Calculated properties

* indium aluminum nitride (InAlN2) in Pna21: r²SCAN electrons per atom (filled shells, N 2p) 4.4, band centre from the valence band top (filled shells, N 2p) -2.10 eV
* silver gold fluoride (Ag4AuF) in P4/mmm: r²SCAN electrons per atom (filled shells, Ag 4d) 9.9, band centre from the Fermi level (filled shells, Ag 4d) -4.33 eV, electrons per atom (filled shells, Au 5d) 9.8, band centre from the Fermi level (filled shells, Au 5d) -4.31 eV, electrons per atom (filled shells, F 2p) 5.7, band centre from the Fermi level (filled shells, F 2p) -4.93 eV
* intermetallic Hf4Ni3Cu in Pmm2: r²SCAN electrons per atom (filled shells, Hf 5d) 3.1, band centre from the Fermi level (filled shells, Hf 5d) -2.45 eV, electrons per atom (filled shells, Ni 3d) 8.8, band centre from the Fermi level (filled shells, Ni 3d) -2.54 eV, electrons per atom (filled shells, Cu 3d) 9.6, band centre from the Fermi level (filled shells, Cu 3d) -4.06 eV
* intermetallic Ba8IrPtAu2 in P2/m: r²SCAN electrons per atom (filled shells, Ba 5p) 6.0, band centre from the Fermi level (filled shells, Ba 5p) -14.28 eV, electrons per atom (filled shells, Ir 5d) 8.9, band centre from the Fermi level (filled shells, Ir 5d) -1.86 eV, electrons per atom (filled shells, Pt 5d) 9.5, band centre from the Fermi level (filled shells, Pt 5d) -2.95 eV
* Sc2MnIr5B2 in P4/mbm: r²SCAN electrons per atom (filled shells, Sc 3d) 1.8, band centre from the Fermi level (filled shells, Sc 3d) -3.10 eV, electrons per atom (filled shells, Mn 3d) 5.5, band centre from the Fermi level (filled shells, Mn 3d) -2.87 eV, electrons per atom (filled shells, Ir 5d) 7.9, band centre from the Fermi level (filled shells, Ir 5d) -3.61 eV
* intermetallic Ta5Co in C2/m: r²SCAN electrons per atom (filled shells, Ta 5d) 4.0, band centre from the Fermi level (filled shells, Ta 5d) -2.02 eV, electrons per atom (filled shells, Co 3d) 7.7, band centre from the Fermi level (filled shells, Co 3d) -2.43 eV
* rhodium manganese silicide (Rh2MnSi) in P4/mmm: r²SCAN electrons per atom (filled shells, Rh 4d) 8.5, band centre from the Fermi level (filled shells, Rh 4d) -3.32 eV, electrons per atom (filled shells, Mn 3d) 5.5, band centre from the Fermi level (filled shells, Mn 3d) -3.34 eV, electrons per atom (filled shells, Si 3p) 2.7, band centre from the Fermi level (filled shells, Si 3p) -5.41 eV
* YRh4GaSn2 in R-3m: r²SCAN electrons per atom (filled shells, Y 4d) 2.0, band centre from the Fermi level (filled shells, Y 4d) -2.89 eV, electrons per atom (filled shells, Rh 4d) 8.5, band centre from the Fermi level (filled shells, Rh 4d) -2.62 eV, electrons per atom (filled shells, Ga 4s) 1.1, band centre from the Fermi level (filled shells, Ga 4s) -7.59 eV
* Ca5Co2Nb4O18 in Pc: r²SCAN+U electrons per atom (filled shells, Co 3d) 7.1, band centre from the valence band top (filled shells, Co 3d) -2.03 eV, electrons per atom (filled shells, Nb 4d) 2.6, band centre from the valence band top (filled shells, Nb 4d) -3.82 eV, electrons per atom (filled shells, O 2p) 5.0, band centre from the valence band top (filled shells, O 2p) -2.36 eV
* C15H10Cl4N2O5 in P-1: r²SCAN+rVV10 electrons per atom (filled shells, C 2p) 2.5, band centre from the valence band top (filled shells, C 2p) -5.05 eV, electrons per atom (filled shells, H 1s) 0.6, band centre from the valence band top (filled shells, H 1s) -6.54 eV, electrons per atom (filled shells, O 2p) 4.7, band centre from the valence band top (filled shells, O 2p) -3.40 eV
* intermetallic Ba5CaZn4 in P4/mmm: r²SCAN electrons per atom (filled shells, Ba 5p) 6.0, band centre from the Fermi level (filled shells, Ba 5p) -14.16 eV, electrons per atom (filled shells, Zn 3d) 10, band centre from the Fermi level (filled shells, Zn 3d) -7.18 eV
* Tutton salt Cs2Cr(SO4)2·6H2O: r²SCAN+U electrons per atom (filled shells, S 3p) 1.2, band centre from the valence band top (filled shells, S 3p) -8.65 eV, electrons per atom (filled shells, O 2p) 4.9, band centre from the valence band top (filled shells, O 2p) -6.00 eV
* lithium strontium uranium sulfide (LiSr2US5) in Cmc21: r²SCAN electrons per atom (filled shells, U 6d) 2.7, electrons per atom (filled shells, U 5f) 2.8, band centre from the valence band top (filled shells, U 5f) -0.84 eV, electrons per atom (filled shells, S 3p) 4.9, band centre from the valence band top (filled shells, S 3p) -1.69 eV
* barium silver gold oxide (Ba6Ag2AuO) in P21/c: r²SCAN electrons per atom (filled shells, Ba 5p) 6.0, band centre from the Fermi level (filled shells, Ba 5p) -14.43 eV, electrons per atom (filled shells, Ag 4d) 9.9, band centre from the Fermi level (filled shells, Ag 4d) -4.81 eV, electrons per atom (filled shells, Au 5d) 9.8, band centre from the Fermi level (filled shells, Au 5d) -4.93 eV
* intermetallic Fe3Ir2 in C2/m: r²SCAN electrons per atom (filled shells, Fe 3d) 6.6, band centre from the Fermi level (filled shells, Fe 3d) -3.37 eV, electrons per atom (filled shells, Ir 5d) 8.1, band centre from the Fermi level (filled shells, Ir 5d) -3.57 eV
* intermetallic ZrPdGa in Pnma: r²SCAN electrons per atom (filled shells, Zr 4d) 2.9, band centre from the Fermi level (filled shells, Zr 4d) -2.33 eV, electrons per atom (filled shells, Pd 4d) 9.1, band centre from the Fermi level (filled shells, Pd 4d) -4.12 eV, electrons per atom (filled shells, Ga 4s) 1.1, band centre from the Fermi level (filled shells, Ga 4s) -6.90 eV
* Co2CuSi2 in P4/mbm: r²SCAN electrons per atom (filled shells, Co 3d) 8.1, band centre from the Fermi level (filled shells, Co 3d) -2.32 eV, electrons per atom (filled shells, Cu 3d) 9.7, band centre from the Fermi level (filled shells, Cu 3d) -3.55 eV, electrons per atom (filled shells, Si 3p) 3.0, band centre from the Fermi level (filled shells, Si 3p) -5.33 eV
* MgIr2Si2 in I4/mmm: r²SCAN electrons per atom (filled shells, Ir 5d) 8.3, band centre from the Fermi level (filled shells, Ir 5d) -3.73 eV, electrons per atom (filled shells, Si 3p) 2.7, band centre from the Fermi level (filled shells, Si 3p) -5.55 eV
* intermetallic LaIrIn3 in Pnma: r²SCAN electrons per atom (filled shells, La 5d) 2.1, band centre from the Fermi level (filled shells, La 5d) -2.27 eV, electrons per atom (filled shells, La 4f) 0.2, band centre from the Fermi level (filled shells, La 4f) -1.38 eV, electrons per atom (filled shells, Ir 5d) 8.1, band centre from the Fermi level (filled shells, Ir 5d) -2.51 eV
* Ga2GeTe4 in I-42m: r²SCAN+rVV10 electrons per atom (filled shells, Ga 4s) 1.2, band centre from the Fermi level (filled shells, Ga 4s) -7.91 eV, electrons per atom (filled shells, Ga 4p) 1.9, electrons per atom (filled shells, Ge 4s) 1.9, band centre from the Fermi level (filled shells, Ge 4s) -7.55 eV, electrons per atom (filled shells, Ge 4p) 2.1
* lanthanum rhodium palladium germanide (La2Rh3PdGe4) in P-4m2: r²SCAN electrons per atom (filled shells, La 5d) 2.1, band centre from the Fermi level (filled shells, La 5d) -2.63 eV, electrons per atom (filled shells, La 4f) 0.2, band centre from the Fermi level (filled shells, La 4f) -1.88 eV, electrons per atom (filled shells, Rh 4d) 8.4, band centre from the Fermi level (filled shells, Rh 4d) -2.66 eV
* intermetallic MnFePt6 in P4/mmm: r²SCAN electrons per atom (filled shells, Mn 3d) 5.5, band centre from the Fermi level (filled shells, Mn 3d) -2.92 eV, electrons per atom (filled shells, Fe 3d) 6.4, band centre from the Fermi level (filled shells, Fe 3d) -4.22 eV, electrons per atom (filled shells, Pt 5d) 9.0, band centre from the Fermi level (filled shells, Pt 5d) -3.58 eV
* intermetallic SrCaAgIn in F-43m: r²SCAN electrons per atom (filled shells, Ag 4d) 9.9, band centre from the Fermi level (filled shells, Ag 4d) -4.52 eV, electrons per atom (filled shells, In 5s) 1.6, band centre from the Fermi level (filled shells, In 5s) -5.18 eV, electrons per atom (filled shells, In 5p) 3.3, band centre from the Fermi level (filled shells, In 5p) -1.02 eV
* CsCdAlF6 in Imma: r²SCAN electrons per atom (filled shells, F 2p) 5.7, band centre from the valence band top (filled shells, F 2p) -2.18 eV
* YCo6Sn6 in Immm: r²SCAN electrons per atom (filled shells, Sn 5p) 2.9, band centre from the Fermi level (filled shells, Sn 5p) -3.92 eV
* intermetallic MgRuPtSn in Pmmm: r²SCAN electrons per atom (filled shells, Sn 5p) 2.8, band centre from the Fermi level (filled shells, Sn 5p) -4.53 eV
* intermetallic Nb2V3Rh in P63/mmc: r²SCAN electrons per atom (filled shells, Nb 4d) 4.2, band centre from the Fermi level (filled shells, Nb 4d) -1.99 eV, electrons per atom (filled shells, V 3d) 3.9, band centre from the Fermi level (filled shells, V 3d) -1.66 eV, electrons per atom (filled shells, Rh 4d) 8.1, band centre from the Fermi level (filled shells, Rh 4d) -3.63 eV
* intermetallic CaCu3Al2 in Cmmm: r²SCAN electrons per atom (filled shells, Cu 3d) 9.8, band centre from the Fermi level (filled shells, Cu 3d) -3.33 eV, electrons per atom (filled shells, Al 3p) 2.9, band centre from the Fermi level (filled shells, Al 3p) -3.06 eV
* lithium thallium cobalt oxide (Li2TlCoO4) in I-42m: r²SCAN+U electrons per atom (filled shells, Tl 6s) 0.8, band centre from the valence band top (filled shells, Tl 6s) -5.67 eV, electrons per atom (filled shells, Tl 6p) 0.8, band centre from the valence band top (filled shells, Tl 6p) -3.36 eV, electrons per atom (filled shells, Co 3d) 6.8, band centre from the valence band top (filled shells, Co 3d) -4.56 eV
* C8H5F3OS in P21/c: r²SCAN+rVV10 electrons per atom (filled shells, C 2p) 2.6, band centre from the valence band top (filled shells, C 2p) -4.35 eV, electrons per atom (filled shells, H 1s) 0.7, band centre from the valence band top (filled shells, H 1s) -4.96 eV, electrons per atom (filled shells, O 2p) 4.5, band centre from the valence band top (filled shells, O 2p) -3.59 eV
* intermetallic MgRhAl11 in C2/m: r²SCAN electrons per atom (filled shells, Rh 4d) 8.5, band centre from the Fermi level (filled shells, Rh 4d) -3.62 eV, electrons per atom (filled shells, Al 3p) 2.2, band centre from the Fermi level (filled shells, Al 3p) -4.43 eV
* La2Rh4SnSb3 in P-4m2: r²SCAN electrons per atom (filled shells, La 5d) 2.1, band centre from the Fermi level (filled shells, La 5d) -2.41 eV, electrons per atom (filled shells, La 4f) 0.2, band centre from the Fermi level (filled shells, La 4f) -1.80 eV, electrons per atom (filled shells, Rh 4d) 8.5, band centre from the Fermi level (filled shells, Rh 4d) -2.62 eV